Simulation summary

compound, symmetry, case, method, result
cubic RhCo3P (rhodium cobalt phosphide), Pm-3m, -, PBEsol, density of electronic states g(E) within roughly 0.2 eV on either side of the Fermi level 1.714 states/eV per atom; spin polarization around the Fermi energy -64.85 %; c11 382.0 GPa; c12 54.20 GPa; c44 -13.81 GPa; maximum local spin moment 1.327 Bohr magnetons
cubic Sc6Ga2N (scandium gallium nitride), Fm-3m, -, vdW-DF-cx, density of electronic states g(E) within roughly 0.2 eV on either side of the Fermi level 0.858 states/eV per atom
hexagonal Ta-Ru compound Ta4Ru3, P6/mmm, -, HSE06, density of electronic states g(E) within roughly 0.2 eV on either side of the Fermi level 0.702 states/eV per atom
tetragonal Zn2N (zinc nitride), P42/mnm, -, r²SCAN, density of electronic states g(E) within roughly 0.2 eV on either side of the Fermi level 0.420 states/eV per atom
orthorhombic Al4NAs3, Pmm2, -, PBEsol, density of electronic states g(E) within roughly 0.2 eV on either side of the Fermi level 0.046 states/eV per atom
tetragonal V-Ni-Cu compound VNi5Cu2, I4/mmm, -, PBEsol+SOC, density of electronic states g(E) within roughly 0.2 eV on either side of the Fermi level 0.713 states/eV per atom
rhombohedral Rh-Co compound Rh3Co2, R-3m, -, r²SCAN, density of electronic states g(E) within roughly 0.2 eV on either side of the Fermi level 1.156 states/eV per atom; spin polarization around the Fermi energy -22.85 %; maximum local spin moment 2.054 Bohr magnetons
orthorhombic Ti-Ru-Ni-Al compound TiRuNi3Al3, Amm2, "+1.6% uniaxial strain along [100], other dimensions held", HSE06, density of electronic states g(E) within roughly 0.2 eV on either side of the Fermi level 0.360 states/eV per atom